First-principles data

monoclinic Sb3Se2 (C2/m) was studied in DFT-r2SCAN, where its average volume per atom equals 29 Å³/atom. BiInTe3 (P21/m) was studied in r2SCAN-L, where its theoretical minimum direct band gap equals 0.551 eV. Sn substituting for Sb (Sn_Sb) (6-fold site) in a sheet of Bi2Sb2S3Se3 (1 in 12) was studied in DFT (LDA) (remark: doubtful), where its electron affinity (EA) equals 4.9 eV. The (11-20) surface plane of trigonal Cd2HgSe2Te (P3m1) (6.6 Å film) was studied in DFT-r2SCAN, where its specific surface energy equals 0.3 J/m2. RuSn (Pm-3m) was studied in DFT-r2SCAN, where its lattice parameter a equals 3.207 Å, its theoretical density equals 11.07 g/cm3, its ⟨d_NN⟩ equals 2.777 Å and its minimum interatomic distance equals 2.777 Å. Ga substituting for Zn (Ga_Zn) (4-fold site) in triclinic CrZnSF5 (P1) (1 in 4) was studied in rMS-RPBEl (remark: doubtful: it includes the strain energy of another functional's geometry), where its substitutional energy equals -0.8 eV. Pt substituting for Pd (next to 2 Al, 7 Pd and 4 Sc) in Sc2Pd5Al (Pbam) (1 in 20) was studied in DFT-r2SCAN, where its lattice parameter a equals 5.592 Å, its lattice parameter b equals 10.95 Å, its c equals 4.121 Å, its doped-site bond distance d_avg, averaged over the 13 nearest neighbours equals 2.860 Å and its change in cell volume per atom equals 0.022 %. Li substituting for Mg in Mg2RuH4 (Cmcm) (1 in 16) was studied in SOGGA, where its theoretical widest DOS gap near the Fermi level E_F equals 0.742 eV and its theoretical gap between the highest occupied and lowest unoccupied levels equals 0.000 eV. The (10-10) surface plane of rhombohedral Al (R-3m) (10.7 Å film) was studied in vdW-DF-cx, where its electronic DOS in a window of about ±0.2 eV centered on the Fermi energy equals 0.446 states/eV per atom. Within DFT-PBEsol, Pb substituting for Sn (Pb_Sn) in tetragonal Cd3SnSe4 (I-42m) (1 in 4) is found to have a theoretical widest DOS gap near the Fermi level E_F of 0.885 eV and a theoretical gap between the highest occupied and lowest unoccupied levels of 0.885 eV. Within PBEsol+D3, monoclinic CsK2Au3C6 (C2/m) is found to have a theoretical energy gap of 2.0 eV. Within r2SCAN+rVV10, trigonal BaCaAsP (P3m1) (remark: doubtful: it includes the strain energy of another functional's geometry) is found to have a mixing energy relative to BaCaAs2 and BaCaP2 in the P-6m2 structure of 8.702 meV per atom. Within rVV10, a two-dimensional structure of orthorhombic YSI (Pmmn) (2 layers) (remark: doubtful) is found to have a hole effective mass m_h* harmonically averaged over directions of 0.433 mₑ. orthorhombic ZrTi2MoZn2 (Cmmm) was studied in SevenNet-0 (machine-learned potential), where its transverse sound velocity v_t of the polycrystalline aggregate equals 1.403 km/s and its elastic Debye temperature θ_D equals 186.0 K. The (100) surface plane of tetragonal CaZn3Al (I4mm) (4.2 Å film) was studied in DFT-PBEsol, where its electronic DOS in a window of about ±0.2 eV centered on the Fermi energy equals 0.640 states/eV per atom. Within DFT-PBEsol, BaSn3 (I4/mmm) is found to have a compression modulus of 41 GPa.